First-principles data

Formula & Case & Functional & Remark & log10(k/s⁻¹) from the adsorbed state at 250 °C & log10 of the reverse rate constant in s⁻¹ at 250 °C \\
\hline
amorphous HfO2 with 6.7 OH per nm² & reaction O-H* + Hf(NMe2)4 → O-Hf(NMe2)3* + HNMe2 (Hf(NMe2)4 = tetrakis(dimethylamido)hafnium) at a full inhibitor layer of (diethylamino)trimethylsilane (bound by SiMe3(NEt2) + H* → SiC3H9* + C4H11N; 2.5 per nm²), less one molecule per cell,, 1.19 nm² cell, gas at 10 Pa & transition-state theory on optB88-vdW//r²SCAN+rVV10 & not checked against measurements; from a constrained structure, not a true saddle; one patch of a glass that a learned potential made; the top may be a constrained point on the way into the layer; with estimated vibrations & 7.8 & 11.8 \\